We ran r2SCAN on HSE06 geometries on a germanium atom occupying a hafnium lattice site (Ge_Hf) in hafnon (HfSiO4) (charge -1, spin 1/2, about C2v symmetry, nucleus: O with 1 Si at 1.62 Å, 1 Ge at 2.10 Å and 1 Hf at 2.12 Å, 2.1 Å from the atom with the most spin, mean of 2 alike) (remark: this charge is never the stable one; in a test radical the isotropic part was over 25% off the all-electron value) and found that its ¹⁷O isotropic hyperfine coupling constant is -14.1 MHz and its A_dip(¹⁷O) (A∥ = A_iso + 2A_dip) is -6.27 MHz.
We ran B3LYP-D4/C-PCM on the second transition state in the aqueous oxidation of the In-As bond of In(OH)2(H2O)-AsH2 (a cluster model of InAs) by Cl2 (3 further explicit waters, etchant at 1 mol/L, multistep oxidation; at this point: In-As breaks and 3 H transfers) and found that its indium–arsenic separation along the bond to the leaving group is 3.770 Å and its abs(ν_imag) is 579 1/cm.